DFT results

Task: estimate the PET-OMAD-S (machine-learned potential) result for a neutral vacancy on the tungsten sublattice (V_{W}) (11-fold site) in orthorhombic tungsten boride W3B (Cmcm) (B-rich environment, 24 atoms per supercell).
Answer: ΔEf 3.01 eV

Task: estimate the MACE-MPA-0 (machine-learned potential) result for tetragonal MnRu3In4Sn4 intermetallic (P4).
Answer: formation energy per atom -0.08 eV per atom

Task: estimate the BEEF-vdW result for a (010)-oriented slab of Ce2Ru2Al intermetallic (thickness ≈ 10 Å, Lu substituted for the outermost Ce).
Answer: calculated bandgap 0.00 eV

Q: What does r2SCAN+rVV10 give for a neutral Co vacancy in CoPtZn2 (P4/mmm) (32-atom cell, from the pure elements)?
A: The ΔEf is 0.82 eV.

Q: What does EAM (force field) give for monoclinic NiAl2 intermetallic (C2/m)?
A: The cell volume per atom is 13.3 Å^3/atom.

Q: What does GFN1-xTB (tight binding) give for a boron-for-carbon substitution (B_{C}) (next to 4 Ge) in monoclinic Ge6Si5C3 (Cm) (substitution level 1/6)?
A: The density of states within about 0.4 eV of the Fermi energy is 0.175 states/eV per atom.

Task: estimate the TASK result for an orthorhombic ordered Hf0.5Ti0.5SiO4(0 1 0) slab (Immm) (9.4-Å-thick slab).
Answer: calculated direct gap Eg,dir 1.823 eV

Task: estimate the r2SCAN result for an orthorhombic La3Pt2NiZnSn2(0 1 0) slab (Amm2) (12.9-Å-thick slab).
Answer: E_surf 1.02 J/m^2

Q: What does HSEsol give for trigonal platinum nickel telluride Pt2NiTe6 (P-31m)?
A: The density of states within about 0.4 eV of the Fermi energy is 0.309 states/eV per atom.

Task: estimate the PBEsol result for orthorhombic Ti2AgAl3 intermetallic (Cmmm).
Answer: B0 119 GPa

Task: estimate the r2SCAN result for triclinic Ca4MnCoTa2O12 (P-1).
Answer: total magnetic moment per atom 0.31 μB/atom

Q: What does r2SCAN give for a cubic cadmium hafnium fluoride CdHfF6(0 0 1) slab (Fm-3m) (8.4-Å-thick slab)?
A: The calculated bandgap is 6.18 eV.